Computed values

* Sb5BP6 in C2/m: PBEsol mean distance from the Sb site to its first shell of neighbours 2.809 Å
* Ag2AuSb4 in C2/m: PBEsol mean distance from the Sb site to its first shell of neighbours 3.078 Å
* GaAlBSb3 in Cm: r2SCAN (remark: doubtful: the result may have an error that comes from the set-up or the analysis) mean distance from the Sb site to its first shell of neighbours 2.455 Å